Simulation summary

HSE06 hybrid DFT gives Ga₃B₃As₄Sb₂ (P3m1, no. 156) a computed E_gap of 0.62 eV. DD-r2SCANH gives C5H13Cl3N2Cd (P21) a computed E_gap of 7.88 eV.